First-principles data

PBEsol run on FePt4Ni4(100) slab [I4/mmm], thickness t = 7.8 Å finished: surface energy σ = 2.59 J/m2